{"formula": "o-LuFeO3(100) surface", "case": "11.0 Å film", "xc": "DFT (PBEsol)", "density of states within about 0.2 eV of the Fermi level [states/eV per atom]": 0.491, "spin polarisation near the Fermi level [%]": -76.77}
{"formula": "Ag1 Hf1 Nb1", "case": "film with its surfaces parallel to the (100) planes, about 8 Å thick, with Li for the outermost Ag", "xc": "vdW-DF-cx", "density of states within about 0.2 eV of the Fermi level [states/eV per atom]": 0.835}
{"formula": "half-Heusler MgPdSb", "sg": "F-43m", "xc": "rMGGAC", "density of states within about 0.2 eV of the Fermi level [states/eV per atom]": 0.398, "mean Fermi velocity [10⁵ m/s]": 8.414}
{"formula": "Ba2IrO4", "sg": "I4/mmm", "xc": "DFT (r2SCAN)", "density of states within about 0.2 eV of the Fermi level [states/eV per atom]": 0.519}
{"formula": "Ag2 La1 Zn1", "sg": "R-3m", "xc": "optB88-vdW", "density of states within about 0.2 eV of the Fermi level [states/eV per atom]": 0.692, "mean Fermi velocity [10⁵ m/s]": 4.881}
{"formula": "Hf2 N3 Y1", "case": "film with its surfaces parallel to the (11-20) planes, about 10 Å thick (on the ordered crystal's own axes), with La for the outermost Y", "xc": "DFT (r2SCAN)", "density of states within about 0.2 eV of the Fermi level [states/eV per atom]": 0.364}
{"formula": "Ba1 Ge1 In1(11-20) surface", "sg": "P3m1", "case": "4.6 Å film", "xc": "mBEEF", "density of states within about 0.2 eV of the Fermi level [states/eV per atom]": 1.090}
{"formula": "Pt5 Ru1", "sg": "P4/mmm", "xc": "r2SCAN+D3(BJ)", "density of states within about 0.2 eV of the Fermi level [states/eV per atom]": 1.306}
{"formula": "Nb2V2C3", "sg": "C2/m", "case": "(001) surface, 10.0 Å film", "xc": "DFT (r2SCAN)", "density of states within about 0.2 eV of the Fermi level [states/eV per atom]": 0.491}
{"formula": "In1 Pd1 Rh1 Y1(110) surface", "sg": "F-43m", "case": "4.7 Å film", "xc": "DFT (PBEsol)", "density of states within about 0.2 eV of the Fermi level [states/eV per atom]": 0.497}
{"formula": "Ru2 Si1 W1", "case": "film with its surfaces parallel to the (110) planes, about 8 Å thick (on the ordered crystal's own axes), with Fe for the outermost Ru", "xc": "DFT (r2SCAN)", "density of states within about 0.2 eV of the Fermi level [states/eV per atom]": 0.643, "spin polarisation near the Fermi level [%]": -30.37, "largest spin moment on one atom [μB]": 2.393}
{"formula": "Au8Ag", "case": "(110) film, about 12 Å thick ({100} on the underlying cubic axes), with Pt for the outermost Au", "xc": "mBEEF", "density of states within about 0.2 eV of the Fermi level [states/eV per atom]": 0.769}
{"formula": "Zr2BN", "sg": "Cmcm", "case": "(100) surface, 8.3 Å film", "xc": "DFT (r2SCAN)", "density of states within about 0.2 eV of the Fermi level [states/eV per atom]": 0.445}
{"formula": "Po1 Ti1", "sg": "P63/mmc", "xc": "DFT (LDA)", "density of states within about 0.2 eV of the Fermi level [states/eV per atom]": 0.818, "mean Fermi velocity [10⁵ m/s]": 1.977}
{"formula": "Ba1 Ga3(10-11) surface", "sg": "P63/mmc", "case": "7.3 Å film", "xc": "r2SCAN+D3(BJ)", "density of states within about 0.2 eV of the Fermi level [states/eV per atom]": 0.502}
{"formula": "AuCu", "sg": "I41/amd", "case": "(001) surface, 12.0 Å film", "xc": "DFT (r2SCAN)", "remark": "doubtful", "density of states within about 0.2 eV of the Fermi level [states/eV per atom]": 0.337}
{"formula": "Sr4Ca3", "case": "(110) film, about 10 Å thick ({110} on the underlying cubic axes), with Ba for the outermost Ca", "xc": "DFT (r2SCAN)", "density of states within about 0.2 eV of the Fermi level [states/eV per atom]": 1.374}
{"formula": "Y2ZnAl", "sg": "Fm-3m", "case": "(110) surface, 12.6 Å film", "xc": "HISS", "density of states within about 0.2 eV of the Fermi level [states/eV per atom]": 0.746}
{"formula": "Ti2Pd2In", "case": "(100) film, about 11 Å thick (on the ordered crystal's own axes), with Cu for the outermost Pd", "xc": "DFT (PBEsol)", "remark": "doubtful: the cells may be in different spin or electronic states, so their differences needn't come from the stated change", "density of states within about 0.2 eV of the Fermi level [states/eV per atom]": 1.049}
{"formula": "Mg1 Sn2(100) surface", "sg": "C2/m", "case": "9.5 Å film", "xc": "MS0", "density of states within about 0.2 eV of the Fermi level [states/eV per atom]": 0.461}
{"formula": "In4 Sc5 Zr1(110) surface", "sg": "P4/mmm", "case": "4.6 Å film", "xc": "hybrid DFT (HSE06)", "density of states within about 0.2 eV of the Fermi level [states/eV per atom]": 0.689}
{"formula": "IrCo", "sg": "R-3m", "case": "(10-11) surface, 4.5 Å film", "xc": "DFT (PBEsol)", "density of states within about 0.2 eV of the Fermi level [states/eV per atom]": 1.256, "spin polarisation near the Fermi level [%]": -16.20, "largest spin moment on one atom [μB]": 1.792}
{"formula": "MgZn6Ga2", "sg": "Immm", "case": "(010) surface, 11.1 Å film", "xc": "DFT (r2SCAN)", "density of states within about 0.2 eV of the Fermi level [states/eV per atom]": 0.315}
{"formula": "HfZr3Sb2P2", "sg": "P3m1", "case": "(11-20) surface, 9.5 Å film", "xc": "AM05", "density of states within about 0.2 eV of the Fermi level [states/eV per atom]": 0.444}
{"formula": "LiTl", "sg": "Pm-3m", "case": "(110) surface, 7.2 Å film", "xc": "DFT (PBEsol)", "density of states within about 0.2 eV of the Fermi level [states/eV per atom]": 0.466}
{"formula": "Ru3 Si2 Ta1(101) surface", "sg": "P4/mmm", "case": "11.1 Å film", "xc": "DFT (PBEsol)", "density of states within about 0.2 eV of the Fermi level [states/eV per atom]": 0.539}
{"formula": "Mg2 Pd3 Sn2", "sg": "R3m", "xc": "DFT (PBEsol)", "density of states within about 0.2 eV of the Fermi level [states/eV per atom]": 0.380, "shear modulus (Hill average) [GPa]": 34.98, "Young's modulus (Hill average) [GPa]": 94.45, "elastic constant C11 [GPa]": 163.9, "elastic constant C12 [GPa]": 92.93, "elastic constant C13 [GPa]": 65.59}
{"formula": "Hf1 Rh3 Zr2(001) surface", "sg": "Immm", "case": "14.9 Å film", "xc": "hybrid DFT (HSE06)", "density of states within about 0.2 eV of the Fermi level [states/eV per atom]": 0.352}
{"formula": "Ir1 La1 Sn1", "sg": "P-62m", "xc": "SG4", "density of states within about 0.2 eV of the Fermi level [states/eV per atom]": 0.652}
{"formula": "Y3Sb2Se", "sg": "P-3m1", "case": "(11-20) surface, 4.2 Å film", "xc": "DFT (PBEsol)", "density of states within about 0.2 eV of the Fermi level [states/eV per atom]": 0.517}
{"formula": "Au3 Bi2 In2(110) surface", "sg": "C2/m", "case": "12.2 Å film", "xc": "hybrid DFT (HSE06)", "density of states within about 0.2 eV of the Fermi level [states/eV per atom]": 0.341}
{"formula": "C1 Mn2 Zn1(10-10) surface", "sg": "P63/mmc", "case": "9.7 Å film", "xc": "DFT (PBEsol)", "density of states within about 0.2 eV of the Fermi level [states/eV per atom]": 0.705, "spin polarisation near the Fermi level [%]": 4.01, "largest spin moment on one atom [μB]": 2.678}